rev-vdW-DF2 gives H$_2$SiTe (space group P4/mmm, tetragonal) a DOS near E$_F$ (about ±0.2 eV) of 0.327 states/eV per atom.
GGA-PBE gives BiInNi$_2$ (space group Pmn2$_1$, orthorhombic) (+3% biaxial strain in the (010) plane) a DOS near E$_F$ (about ±0.2 eV) of 0.630 states/eV per atom, an E$_{strain}$ of 7.625 meV atom⁻¹ and a mean in-plane normal stress in the tension-positive convention of 2.483 GPa.
PW91 gives B2 CdAu (space group Pm-3m) a DOS near E$_F$ (about ±0.2 eV) of 0.248 states/eV per atom.
LDA predicts that AgAlTa$_6$ (space group Pm$\bar{3}$, cubic) (+1.5% biaxial strain in the (001) plane) has a DOS near E$_F$ (about ±0.2 eV) of 1.406 states/eV per atom, an E$_{strain}$ of 8.802 meV atom⁻¹ and a mean in-plane normal stress in the tension-positive convention of 5.634 GPa.
rev-vdW-DF2 predicts that Bi$_2$I$_2$P$_2$Sn (space group R3m, rhombohedral) (at 6 GPa) has a DOS near E$_F$ (about ±0.2 eV) of 0.473 states/eV per atom.
WC gives Mo$_2$RuSi$_6$ (space group P$\bar{3}$m1, trigonal) (at 6 GPa) a DOS near E$_F$ (about ±0.2 eV) of 0.532 states/eV per atom.
GGA-PBE gives Co$_2$Mn$_3$Ni (space group P$\bar{3}$m1, trigonal) a DOS near E$_F$ (about ±0.2 eV) of 0.722 states/eV per atom, a spin polarization around the Fermi energy of 84.52 % and a largest on-site spin moment of 3.099 μ_B.
LDA gives BIr$_3$Li$_3$Ti$_2$ (space group R3m, rhombohedral) (on the lattice of Li3Zr2Ir3B) a DOS near E$_F$ (about ±0.2 eV) of 0.719 states/eV per atom and a largest on-site spin moment of 0.003 μ_B.
GGA-PBEsol predicts that Mg2AgSn2 (space group I41/amd) (+2.25% biaxial strain in the (100) plane, other dimensions held) has a DOS near E$_F$ (about ±0.2 eV) of 0.434 states/eV per atom and a mean in-plane normal stress in the tension-positive convention of 2.412 GPa.
GGA-PBE gives Ge$_4$Pd$_3$Pt (space group Pm, monoclinic) (-3% biaxial strain in the (001) plane, other dimensions held) a DOS near E$_F$ (about ±0.2 eV) of 0.308 states/eV per atom, an E$_{strain}$ of 27.20 meV atom⁻¹ and a mean in-plane normal stress in the tension-positive convention of -9.178 GPa.
GGA-PBEsol gives fluorite-type copper dialuminide a DOS near E$_F$ (about ±0.2 eV) of 0.278 states/eV per atom and a ⟨v$_F$⟩ of 11.42 10⁵ m/s.
GGA-PBEsol predicts that AlCu (space group R-3m) has a DOS near E$_F$ (about ±0.2 eV) of 0.327 states/eV per atom and a ⟨v$_F$⟩ of 9.364 10⁵ m/s.
r2SCAN+rVV10 gives TiSe (space group P63/mmc) (-2.4% biaxial strain in the (0001) plane) a DOS near E$_F$ (about ±0.2 eV) of 0.478 states/eV per atom, an E$_{strain}$ of 11.93 meV atom⁻¹ and a mean in-plane normal stress in the tension-positive convention of -4.939 GPa.
GGA-PBEsol gives MoPt$_2$Ta (space group Pmm2, orthorhombic) (on the lattice of WMoPt2) a DOS near E$_F$ (about ±0.2 eV) of 0.447 states/eV per atom and a ⟨v$_F$⟩ of 5.403 10⁵ m/s.
LDA gives S$_6$SnW$_2$ (space group P3m1, trigonal) a DOS near E$_F$ (about ±0.2 eV) of 0.102 states/eV per atom.
GGA-PBE gives N$_3$TiW$_2$ (space group I4/mmm, tetragonal) (on the lattice of ZrW2N3) a DOS near E$_F$ (about ±0.2 eV) of 0.593 states/eV per atom.
LDA+SOC gives HfPtSSe$_3$ (space group P3m1, trigonal) a DOS near E$_F$ (about ±0.2 eV) of 0.167 states/eV per atom.
GGA-PBE predicts that Ga4AsSb2P (space group Pm) (on the lattice of In4AsSb2P) (remark: doubtful) has a DOS near E$_F$ (about ±0.2 eV) of 0.099 states/eV per atom.
vdW-DF-C09 gives TaNbS3Se (space group P3m1) a DOS near E$_F$ (about ±0.2 eV) of 0.838 states/eV per atom.
GGA-PBE gives N$_3$NbTa$_2$ (space group Cm, monoclinic) (+1% biaxial strain in the (001) plane) (remark: doubtful) a DOS near E$_F$ (about ±0.2 eV) of 0.049 states/eV per atom.
GGA-PBE predicts that NTiW (space group P31m, trigonal) (+2.4% biaxial strain in the (0001) plane) has a DOS near E$_F$ (about ±0.2 eV) of 0.469 states/eV per atom, an E$_{strain}$ of 20.07 meV atom⁻¹ and a mean in-plane normal stress in the tension-positive convention of 10.93 GPa.
GGA-PBEsol gives HfB$_2$ (hafnium diboride) (space group P6/mmm, hexagonal) (at 16 GPa) a DOS near E$_F$ (about ±0.2 eV) of 0.088 states/eV per atom.
r²SCAN predicts that a nanosheet of Nb$_2$PdSe$_6$ has a DOS near E$_F$ (about ±0.2 eV) of 0.153 states/eV per atom.
vdW-DF-C09 gives Si$_4$TaTi (space group F222, orthorhombic) (-4.5% biaxial strain in the (001) plane) a DOS near E$_F$ (about ±0.2 eV) of 0.309 states/eV per atom.
LDA gives TiWMoC2 (space group R3m) a DOS near E$_F$ (about ±0.2 eV) of 0.690 states/eV per atom.
GGA-PBEsol predicts that O$_4$TiV (space group Cmmm, orthorhombic) (-3% uniaxial strain along [001], other dimensions held) has a DOS near E$_F$ (about ±0.2 eV) of 0.441 states/eV per atom, a spin polarization around the Fermi energy of 91.78 % and a largest on-site spin moment of 0.914 μ_B.
PBE+D3 gives AsGeNZn (space group P3m1, trigonal) a DOS near E$_F$ (about ±0.2 eV) of 0.517 states/eV per atom.
LDA gives CSi$_3$ (space group P2$_1$/m, monoclinic) a DOS near E$_F$ (about ±0.2 eV) of 0.167 states/eV per atom.
WC gives FeIr$_3$ (space group Pm$\bar{3}$m, cubic) (remark: not the ground state) a DOS near E$_F$ (about ±0.2 eV) of 1.397 states/eV per atom, a spin polarization around the Fermi energy of 30.27 % and a largest on-site spin moment of 2.614 μ_B.
LDA gives SbNbBi2Br2 (space group P-6m2) (on the lattice of SbNbBi2I2) a DOS near E$_F$ (about ±0.2 eV) of 0.744 states/eV per atom.
GGA-PBE gives NRu$_4$ (space group Pm$\bar{3}$m, cubic) a DOS near E$_F$ (about ±0.2 eV) of 1.168 states/eV per atom.
r²SCAN gives Th2Al (space group I4/mcm) a DOS near E$_F$ (about ±0.2 eV) of 0.926 states/eV per atom.